Computed values

wurtzite BP; HSE06 (remark: doubtful: it includes the strain energy of another functional's geometry); E − EZB: 12.47 meV per atom
wurtzite ZnSe (P63mc); PET-OMAD-S (machine-learned potential); E − EZB: 3.28 meV per atom